Computed values

At the r2SCAN+rVV10 level, the reaction As-Se + NH3 → As-NH2 + H-Se of one molecule with one As-Se bond in As2Se3 with an amorphous structure (at one typical 2.42 Å bond of the attacked AsSe3 unit, leaving Se shared by 2 As with a bond angle of 100°, molecule adjacent prior to reaction) (remark: a learned potential made the glass) shows a distance between the attacked As and the leaving Se of 2.42 Å, a distance between the attacked As and the N of the molecule of 4.55 Å, a N(molecule)–H(transferred) distance of 1.02 Å and a r(leaving Se···transferred H) of 4.14 Å.